Calculated properties

formula & symmetry & system & theory & remark & result & experiment \\
\hline
AcN (actinium nitride) & #225 & - & r2SCAN & - & mean atomic volume 21.2 Å³/atom & - \\
Hf₃V₄N₈ (hafnium vanadium nitride) & #194 & (101̄1) slab & r2SCAN & - & surface energy σ 2.23 J/m2 & - \\
Hg3UO6 & R-3 & temperature: 300 & Boltzmann equation in PET-OMat, on a structure that the potential relaxed and DFT didn't & - & mean lattice thermal conductivity κ_L at 300 K (BTE, machine learning potential) 0.93 W/(m·K); MLIP-BTE lattice thermal conductivity κ_L in the best-conducting direction at 300 K 1.07 W/(m·K); smallest principal value of the MLIP-based BTE lattice thermal conductivity tensor at 300 K 0.64 W/(m·K); κ_L anisotropy (max/min) at 300 K from the phonon BTE with an ML potential 1.67; MLIP-BTE average κ_lat at 300 K with no isotope scattering 0.93 W/(m·K); average phonon linewidth as a percentage of frequency at 300 K from a BTE calculation with a machine learning potential (MLP) 4.08 % & - \\
Cu₂SiTe₃ & #36 & - & HSE06 & - & computed minimum direct energy gap 1.44 eV; theoretical density 5.65 g/cc; E_compound − E_competing phases 6 meV per atom & Cu2SiTe3 (cubic): density 5.47 g/cm³ (possibly tetragonal) \\
CaAs2O6 & P63/mcm & - & r2SCAN & - & computed VBM–CBM gap 4.46 eV & - \\
CuMg₃O₄ (copper magnesium oxide) & #142 & - & r2SCAN+U+rVV10 & the magnetic order is undecided & site magnetic moment (max.) 0.65 μB; net magnetization 0.00 T; energy gain of the FM state over the most stable alternative spin configuration 0.0 meV per magnetic atom & - \\
Be₂GeO₄ & #7 & - & r2SCAN & - & shear modulus μ 84 GPa; elastic modulus 208 GPa & - \\
V₁₁RuSi₄ (vanadium ruthenium silicide) & #121 & spin-orbit: if heavy & r2SCAN with the coupling to phonons & - & linear specific heat coefficient γ_el (r2SCAN, incl. any SOC correction) 73.38 mJ/(mol K²) & - \\
LiFeO₂ (lithium iron oxide) & #166 & temperature: 300 & Boltzmann equation in PET-OMat, on a structure that the potential relaxed and DFT didn't & - & mean lattice thermal conductivity κ_L at 300 K (BTE, machine learning potential) 6.59 W/(m·K); MLIP-BTE lattice thermal conductivity κ_L in the best-conducting direction at 300 K 8.09 W/(m·K); smallest principal value of the MLIP-based BTE lattice thermal conductivity tensor at 300 K 3.60 W/(m·K); κ_L anisotropy (max/min) at 300 K from the phonon BTE with an ML potential 2.25; MLIP-BTE average κ_lat at 300 K with no isotope scattering 6.63 W/(m·K); average phonon linewidth as a percentage of frequency at 300 K from a BTE calculation with a machine learning potential (MLP) 5.09 % & - \\
PtIrTaTiGe₂ & #25 & - & HSE06 & - & ΔE_f -0.89 eV/atom & - \\
LiAl2AsSe2 & I-4m2 & - & r2SCAN+rVV10 & - & mean atomic volume 22.7 Å³/atom & - \\
Ti₄WO₁₁ (titanium tungsten oxide) & #25 & - & HSE06 & - & ΔE_f -2.88 eV/atom & - \\